DFT-HSE06 run on Rb2Pt3S4 in Fmmm, S vacancy finished: transition level above valence band (+1/0) = 0.08 eV, transition level below conduction band (+1/0) = 2.29 eV, transition level above valence band (0/-1) = 2.21 eV, transition level below conduction band (0/-1) = 0.16 eV
DFT-r2SCAN run on calcium zinc fluoride (CaZn3F8) in Cm, (010) facet, top layer CaZn3F8, then CaZn3F8 finished: outer atoms move out from slab middle (Ca) = -0.24 Å
r²SCAN+U run on CaNiP2O7 in P-1, (101) facet, top layer O, then Ni finished: moment within spheres of topmost atoms (Ni) = 1.68 μB
DFT-r2SCAN run on CaLa2B10O19 in C2, (001) facet, top layer a half layer of O, then O and LaBO2 finished: mean surface energy = 0.78 J/m², filled surface states above valence top = 1.76 eV, empty surface states below conduction bottom = 0.62 eV, mean tensile surface stress averaged over directions = -0.1 N/m
DFT-r2SCAN run on hafnium copper silicide (Hf3Cu4Si2) in P-62m, (10-10) facet, top layer Cu, then Si finished: work function = 4.48 eV
r²SCAN+U run on lanthanum molybdenum oxide (La2MoO5) in I4/m finished: volume = 15.2 Å³ per atom
r²SCAN with HSE06 band edges run on Si5O(PO4)6 in R-3, C on O's site, site 18f at 0.08 0.87 0.14, in the growth that favours it most finished: formation energy with Fermi level at valence band top (charge +2) = -0.56 eV, formation energy with Fermi level at valence band top (charge +1) = 2.36 eV, formation energy with Fermi level at valence band top (charge 0) = 4.66 eV, formation energy with Fermi level at valence band top (charge -1) = 9.28 eV, formation energy with Fermi level at valence band top (charge -2) = 13.91 eV
DFT-HSE06 run on Sr2VO(AsO4)2 in Cc, (10-1) facet, top layer 2 O, then 2 O and Sr2VOAs2, from the bulk band edges finished: ionization potential = 6.89 eV
DFT-r2SCAN run on NixFe1−xAl (x = 0.5) in Pm-3m, random substitutional alloy finished: formation energy = -0.43 eV per atom
r²SCAN+rVV10 run on SnS in Cmc21, (010) surface, ending in Sn over S finished: outer atoms move out from slab middle (Sn) = 0.00 Å
DFT-r2SCAN run on magnesium scandium zirconium nitride (MgScZr2N4) in Imma, Va(Mg)⁰ defect, Mg-rich finished: formation energy = 2.39 eV
r²SCAN with HSE06 band edges run on HfOS in P213, Va(O) defect (remark: further charges may be stable) finished: unpaired electrons (charge +2) = 0.00, unpaired electrons (charge +1) = 1, unpaired electrons (charge 0) = 0.00
DFT-HSE06 run on MgGe2O5 in P-1, O(i) defect finished: transition level above valence band (+2/+1) = 0.94 eV, transition level below conduction band (+2/+1) = 3.72 eV, transition level above valence band (+1/0) = 1.00 eV, transition level below conduction band (+1/0) = 3.66 eV, transition level above valence band (0/-1) = 2.89 eV, transition level below conduction band (0/-1) = 1.77 eV
r²SCAN with HSE06 band edges run on ordered Ga0.5Al0.5N in P3m1, Si(Ga) defect finished: transition level above valence band (+1/0) = 4.17 eV, transition level below conduction band (+1/0) = 0.04 eV
r²SCAN+rVV10 with HSE06 band edges run on Ca2BiF in P21/c, F vacancy finished: emission width at 300 K (electron capture at charge +1) = 0.37 eV
DFT-r2SCAN run on MgxZn1−xV2O6 (x = 0.5) in C2/m, random substitutional alloy finished: mixing energy = 0.3 meV/atom, interaction parameter = 0.011 eV per shared site, density = 4.01 g/cm³, volume above Vegard's law = -0.1 %
r²SCAN with HSE06 band edges run on TiGe2O6 in C2/c, V on Ti's site (remark: further charges may be stable) finished: unpaired electrons (charge +1) = 0.00, unpaired electrons (charge 0) = 1, unpaired electrons (charge -1) = 2
DD-RSH-CAM run on BiSbTe3 in R3m, interstitial H finished: transition level above valence band (+1/0) = 0.50 eV, transition level below conduction band (+1/0) = 0.00 eV
r²SCAN+rVV10 run on gallium tin telluride (Ga2SnTe) in I-42d, (001) facet, top layer a half layer of Ga, then SnTe finished: theoretical gap at face = 0.26 eV
DFT-HSE06 run on AgCuAl2Se4 in I-42m, (103) surface, ending in half a plane of Ag over Se, from the bulk band edges finished: electron affinity = 3.94 eV
DFT-r2SCAN run on MnPt1−xRhx (x = 0.25) in P4/mmm, random substitutional alloy finished: mixing energy = -11.3 meV/atom, interaction parameter = -0.120 eV per shared site, net spin moment = 0.00 μB/atom, density = 13.02 g/cm³, volume above Vegard's law = -0.7 %
DFT-r2SCAN run on gadolinium nickel boride (GdNi4B) in P6/mmm, (10-11) facet, top layer a half layer of Gd, then Ni finished: outer atoms move out from slab middle (Gd) = -0.01 Å
r²SCAN with HSE06 band edges run on CdZn3Se4 in P-43m, Se on Zn's site (remark: further charges may be stable) finished: zero phonon line (electron capture at charge +1) = 1.54 eV, relaxation energy (electron capture at charge +1) = 0.53 eV, mean phonon energy (electron capture at charge +1) = 20 meV, lower bound on the Huang Rhys factor (electron capture at charge +1) = 27.1, classical barrier to nonradiative capture (electron capture at charge +1) = 0.48 eV, emission peak if radiative (electron capture at charge +1) = 1.01 eV
r²SCAN+rVV10 with HSE06 band edges run on bismuth gallium telluride (BiGaTe) in Cm, N(Te) defect, Wyckoff 2a (0.25, 0, 0.68), at the chemical potential limit that most favors the defect finished: formation energy with Fermi level at valence band top (charge 0) = 2.56 eV, formation energy with Fermi level at valence band top (charge -1) = 2.73 eV